At the r²SCAN+rVV10 level, YVSe4 (#2) (temp. 600 K) shows a κL of 0.81 W/(m K), a κ_lat without phonon-isotope scattering of 0.82 W/(m K), a lattice thermal conductivity at a crystallite size of 100 nm of 0.66 W/(m K), a lattice thermal diffusivity αL of 0.55 mm²/s, an isochoric volumetric heat capacity of 1.48 MJ/(m³ K) and a heat-capacity-weighted anharmonic linewidth-to-frequency ratio in percent of 4.8.

According to r²SCAN+rVV10, SnF4 (#139) (temp. 300 K) has a κL of 6.1 W/(m K), a κ_lat without phonon-isotope scattering of 6.1 W/(m K), a lattice thermal conductivity at a crystallite size of 100 nm of 5.2 W/(m K), a lattice thermal diffusivity αL of 2.2 mm²/s, an isochoric volumetric heat capacity of 2.70 MJ/(m³ K) and a heat-capacity-weighted anharmonic linewidth-to-frequency ratio in percent of 3.1.

According to r²SCAN+rVV10, AgZn2GaTe4 (I-42m) (at 300 K) has a κL of 4.5 W/(m K), a κ_lat without phonon-isotope scattering of 4.5 W/(m K), a lattice thermal conductivity at a crystallite size of 100 nm of 2.2 W/(m K), a lattice thermal diffusivity αL of 3.3 mm²/s, an isochoric volumetric heat capacity of 1.37 MJ/(m³ K) and a heat-capacity-weighted anharmonic linewidth-to-frequency ratio in percent of 1.5.

At the r²SCAN level, Sc2S3 (#148) (temp. 300 K) shows a κ_lat (a axis) of 6.5 W/(m K), a κph ∥ b of 6.5 W/(m K) and a lattice thermal conductivity κl in the c direction of 4.3 W/(m K).

According to r²SCAN, MgZnGe2O6 (C2/c) (at 300 K) has a κ_lat (a axis) of 4.8 W/(m K), a κph ∥ b of 4.5 W/(m K) and a lattice thermal conductivity κl in the c direction of 6.5 W/(m K).

According to r²SCAN, NbFeSb (F-43m) (at 600 K) has a κL of 15 W/(m K), a κ_lat without phonon-isotope scattering of 15 W/(m K), a lattice thermal conductivity at a crystallite size of 100 nm of 11 W/(m K), a lattice thermal diffusivity αL of 6.2 mm²/s, an isochoric volumetric heat capacity of 2.34 MJ/(m³ K) and a heat-capacity-weighted anharmonic linewidth-to-frequency ratio in percent of 1.0.

At the r²SCAN level, NiHf2S4 (#8) (temp. 300 K) shows a κL of 8.9 W/(m K), a κ_lat without phonon-isotope scattering of 9.0 W/(m K), a lattice thermal conductivity at a crystallite size of 100 nm of 4.3 W/(m K), a lattice thermal diffusivity αL of 4.6 mm²/s, an isochoric volumetric heat capacity of 1.96 MJ/(m³ K) and a heat-capacity-weighted anharmonic linewidth-to-frequency ratio in percent of 1.8.

According to r²SCAN+U, Sr6NiRu2O12 (#12) (temp. 600 K) has a κL of 1.9 W/(m K), a κ_lat without phonon-isotope scattering of 1.9 W/(m K), a lattice thermal conductivity at a crystallite size of 100 nm of 1.7 W/(m K), a lattice thermal diffusivity αL of 0.68 mm²/s, an isochoric volumetric heat capacity of 2.86 MJ/(m³ K) and a heat-capacity-weighted anharmonic linewidth-to-frequency ratio in percent of 6.4.

At the r²SCAN+U level, CoAuO2 (#194) (temp. 300 K) shows a κ_lat (a axis) of 87 W/(m K), a κph ∥ b of 87 W/(m K) and a lattice thermal conductivity κl in the c direction of 45 W/(m K).

At the r²SCAN+rVV10 level, BaCa2As2 (#164) (temp. 600 K) shows a κL of 1.6 W/(m K), a κ_lat without phonon-isotope scattering of 1.7 W/(m K), a lattice thermal conductivity at a crystallite size of 100 nm of 1.3 W/(m K), a lattice thermal diffusivity αL of 1.3 mm²/s, an isochoric volumetric heat capacity of 1.26 MJ/(m³ K) and a heat-capacity-weighted anharmonic linewidth-to-frequency ratio in percent of 3.3.

According to r²SCAN+rVV10, BiSbTe3 (#10) (temp. 300 K) has a κL of 1.4 W/(m K), a κ_lat without phonon-isotope scattering of 1.4 W/(m K), a lattice thermal conductivity at a crystallite size of 100 nm of 0.99 W/(m K), a lattice thermal diffusivity αL of 1.2 mm²/s, an isochoric volumetric heat capacity of 1.20 MJ/(m³ K) and a heat-capacity-weighted anharmonic linewidth-to-frequency ratio in percent of 2.9. Experimentally, BiSbTe3 (R-3m) has a thermal conductivity of 1 W/(m K) (lattice part, p-type).

According to r²SCAN+rVV10, KGdTe2 (#166) (temp. 300 K) has a κL of 3.2 W/(m K), a κ_lat without phonon-isotope scattering of 3.3 W/(m K), a lattice thermal conductivity at a crystallite size of 100 nm of 2.5 W/(m K), a lattice thermal diffusivity αL of 2.8 mm²/s, an isochoric volumetric heat capacity of 1.14 MJ/(m³ K) and a heat-capacity-weighted anharmonic linewidth-to-frequency ratio in percent of 1.4.

According to r²SCAN, BaAs2O6 (#15) (temp. 300 K) has a κ_lat (a axis) of 3.8 W/(m K), a κph ∥ b of 3.0 W/(m K) and a lattice thermal conductivity κl in the c direction of 6.0 W/(m K).

At the r²SCAN level, KNaGeO3 (#33) (temp. 300 K) shows a κ_lat (a axis) of 1.6 W/(m K), a κph ∥ b of 1.4 W/(m K) and a lattice thermal conductivity κl in the c direction of 1.7 W/(m K).

At the r²SCAN level, Na2Er2B2TeO10 (#14) (temp. 300 K) shows a κL of 3.5 W/(m K), a κ_lat without phonon-isotope scattering of 3.5 W/(m K), a lattice thermal conductivity at a crystallite size of 100 nm of 2.5 W/(m K), a lattice thermal diffusivity αL of 1.4 mm²/s, an isochoric volumetric heat capacity of 2.46 MJ/(m³ K) and a heat-capacity-weighted anharmonic linewidth-to-frequency ratio in percent of 2.4.

According to r²SCAN+U, SrCo6O11 (#194) (temp. 600 K) has a κL of 6.0 W/(m K), a κ_lat without phonon-isotope scattering of 6.1 W/(m K), a lattice thermal conductivity at a crystallite size of 100 nm of 4.7 W/(m K), a lattice thermal diffusivity αL of 1.5 mm²/s, an isochoric volumetric heat capacity of 3.92 MJ/(m³ K) and a heat-capacity-weighted anharmonic linewidth-to-frequency ratio in percent of 2.0.